Simulation summary

Formula & Space group & Method & Result \\
\hline
lithium iron iodide LiFe$_2$I$_6$ & No. 15 & HSE06 hybrid DFT & calculated energy band gap 1.99 eV \\
OsBr$_2$F$_2$ & No. 65 & r2SCAN+rVV10 & ρ$_{calc}$ 6.57 g cm⁻³; signed distance to the hull of all other phases (positive above) -46 meV atom⁻¹; cohesive energy (E$_{coh}$) 3.76 eV per atom \\